First-principles data

compound & symmetry & system & functional & remark & result \\
\hline
formation of the CFI$_{2}$⁺/Br⁻ ion pair in electron collisions with free CFBrI$_{2}$ molecules & - & - & CCSD(T)//ωB97X-D3(BJ) & not checked against measurements & thermochemical threshold E$_{th}$(0 K) 6.82 eV \\
reaction Al(EtCp)Cl* → AlCl* + (EtCp)* on Al/Co-terminated CoAl(110) & - & - & optB88-vdW//rev-vdW-DF2 & this method puts whole depositions too far uphill & ΔE$_{r}$ (each adsorbed species calculated separately) 0.06 eV \\
the aqueous cleavage of the Si-Ge bond of SiHF2-GeH3 (a cluster model of SiGe) by HF & - & 3 further explicit waters, etchant at 1 mol/L, associative path & r2SCAN-D4/SMD//B3LYP-D4 & this method missed its lab check; the change with temperature is unreliable; ωB97M-V's barriers for Ge and SiGe are far above those from measured etch rates & log10 of the per-bond transition state theory rate in s⁻¹ at 80 °C in 1 M etchant 3.2 \\
FeSi-type ruthenium monosilicide & - & Zn at an interstitial site (Zn$_\text{i}$), with the pure elements as reservoirs & HSE06 & an unsure finite-size correction; a lower state may be missing; not checked against measurements & formation energy with the Fermi level at midgap 4.88 eV; q minimizing the formation energy E$_{f}$(q) at E$_{F}$ = E$_{g}$/2 above the VBM 1 e; formation energy in the +2 charge state with the Fermi level at the valence band maximum 4.13 eV; formation energy in the +1 charge state with the Fermi level at the valence band maximum 4.50 eV; formation energy in the 0 charge state with the Fermi level at the valence band maximum 4.95 eV \\
amorphous indium gallium zinc oxide with an atomic ratio of In:Ga:Zn = 1:3:2 & - & Zn atom (with a share of the trapped electrons; neighbours O at 1.96, 2.00 and 2.04 Å; nearest metal Ga at 2.46 Å; 1.52 Å from the defect) at an O vacancy (charge 0; the missing O was bonded to 1 In, 1 Ga and 2 Zn; nearest metals Ga at 1.5 Å, Zn at 1.5 Å, Zn at 2.3 Å, In at 2.7 Å and Ga at 3.4 Å) & HSE06 on r2SCAN geometries & such values missed their lab check; a learned potential made the glass; the sign means little, as η is near 1 & ⁶⁷Zn quadrupole coupling C_Q (eQV_zz/h) -13.4 MHz; η$_{Q}$ 0.93 \\
amorphous Ga-Zn-O with Ga:Zn = 1:5 & - & O atom (neighbours Ga at 1.91 Å (which has 4 O), Zn at 2.02 Å (3 O), Zn at 2.04 Å (4 O), Zn at 2.10 Å (4 O); 3.43 Å from the defect) at an O vacancy (charge +1; the missing O was bonded to 1 Ga and 2 Zn; nearest metals Zn at 1.7 Å, Zn at 1.8 Å, Ga at 2.5 Å, Zn at 2.7 Å and Zn at 2.8 Å) & LAK on r2SCAN geometries & not checked against measurements; a learned potential made the glass; this form is never the stable one in HSE06 & isotropic ¹⁷O hyperfine constant a$_{iso}$ -45.8 MHz; principal ¹⁷O hyperfine coupling constant of smallest magnitude -37.4 MHz; ¹⁷O hyperfine principal value (intermediate in magnitude) -37.7 MHz; ¹⁷O hyperfine principal value (largest in magnitude) -62.4 MHz \\
bare, unpassivated NiSi(010) (space group No. 62, Pnma setting, b shortest) & - & surface Ni atom (bonded to 4 Si, and to Ga of the adsorbate; 0.1 Å above the adsorbate-free surface's top heavy atom) beside reacted GaEt3 (split into C2H5Ga (on Ni) and 2 × C2H5 (on Si)), coverage 0.89 per nm² & PBEsol ΔSCF on r2SCAN+rVV10 geometries & its lab check passed, but had no case like this; the thin slab distorts; the surface is metastable, as it has a lower form; other products may be lower & XPS chemical shift of Ni 2p3/2 from the substrate component -0.41 eV \\
otherwise hydrogen-covered GaN(0001) surface & - & reaction Ga(CH3)3(g) + NH2* → NH(Ga(CH3)2)* + CH4(g) (exchange with a surface group; the two bonds swap partners) at a surface Ga atom, H on three top atoms in four, a neighbouring Ga bears H, 1.05 nm² cell & rev-vdW-DF2//r2SCAN+rVV10 & not checked against measurements; other bonds change too; the surface rearranged as it relaxed & E$_{rxn}$ (separated products vs. separated reactants) -0.77 eV; reaction energy from separated reactants to adsorbed products, before desorption -0.90 eV; energy needed to release the adsorbed product into the gas phase 0.12 eV \\
gaseous TiMeF2 & - & name: difluoro(methyl)titanium & B2GP-PLYP-D3(BJ)//ωB97X-D3(BJ) & not checked against measurements & VIE 8.78 eV; adiabatic ionisation potential (AIP) 8.36 eV; vertical electron affinity 0.61 eV \\
bare a-InGaZnO$_{4}$ & - & etch step *ZnF + HF(g) → *ZnF-F + H (on 1 O) (HF splitting its H-F bond; once the site has reacted with 1 HF), at a site with one Zn that starts bonded to F at 1.96, O at 1.96, O at 1.98 and O at 2.04 Å, 1.16 nm² cell & HSE06-D3(BJ)//r2SCAN+rVV10 & one patch of a glass that a learned potential made; the reference surface relaxed to a lower form & computed band gap of the thin slab before the reaction step, including surface states 2.84 eV; E$_{HOMO}$ − E$_{vac}$ of the slab before reaction -7.78 eV; lowest unoccupied orbital energy of the initial slab on the absolute vacuum scale -4.94 eV; computed energy gap E$_{g}$ of the thin slab with its surface states after reaction, before product desorption 2.63 eV \\
reaction SiH2SiH2* → 2 SiH2* on Si-terminated hexagonal MoSi2(10-11) & - & - & rev-vdW-DF2 & this method missed its lab check; the saddle has no imaginary mode on a rigid slab & activation energy from the adsorbed reactant 0.50 eV \\
cubic Y2O3 & Ia-3 & F on O's site next to N on O's site, in its lowest form at each charge & DD-r2SCAN & not checked against measurements & defect relaxation volume for q = 0 3.8 Å³; lower bound over defect orientations of the formation energy change per unit tensile biaxial strain in the (001) plane, defect charge 0 -39 meV/%; largest (most positive or least negative) strain derivative of the formation energy among defect orientations, (001) biaxial tension, q = 0 -34 meV/%; dE_f/dε for uniaxial stress ∥ [110] (ε > 0 in tension, q = 0, min. over orientations) -32 meV/%; strain derivative of the defect formation energy for uniaxial stress along [110] (tensile strain positive), charge state 0, maximum over defect orientations 1 meV/% \\
Pca2₁ HfO$_{2}$ with 3.12% Sn on the cation sites & - & stress-free, one quasi-random Hf31SnO64 cell, single domain, axis 1 the long one and 3 along the polarization as counted from fluorite & r2SCAN & not checked against measurements & d$_{33}$ -1.9 pm/V; d$_{31}$ -4.7 pm/V; d$_{32}$ -1.6 pm/V; d$_{15}$ -4.0 pm/V; d$_{24}$ 6.0 pm/V; substrate-clamped piezoelectric response d33,f along c -3.53 pm/V \\
N on O's site in amorphous Ga2O3 & - & at an O site originally bonded to Ga at 1.86 Å, Ga at 1.89 Å, Ga at 1.96 Å & HISS & a learned potential made the glass; not checked against measurements, and a related check on crystals missed; one site in one model & energy change on filling the oxygen vacancy from ½N$_{2}$ (charge 0 before and -1 after, Fermi level at the conduction band edge, negative if favourable) -1.91 eV; energy change on filling the oxygen vacancy from ½N$_{2}$ (charge +2 before and -1 after, Fermi level at the conduction band edge, negative if favourable) -4.03 eV \\
MgCp2 adsorbed on bare RuAl(110) & - & coverage 1.00 per nm², intact & vdW-DF2 & the same calculation in r2SCAN+rVV10 missed its lab check; partly dissociated, with a bond stretched by over 18%; at best metastable, as a reacted form is lower in r2SCAN+rVV10 & ΔE$_{ads}$ (negative means binding) -0.48 eV \\
amorphous In-Zn-O with In:Zn = 1:3 & - & Zn atom (bonded to 4 O at 1.99 to 2.01 Å), defect-free, quenched sample 2 & r2SCAN & such values missed their lab check; a learned potential made the glass & ⁶⁷Zn quadrupole coupling C_Q (eQV_zz/h) -12.5 MHz; η$_{Q}$ 0.45 \\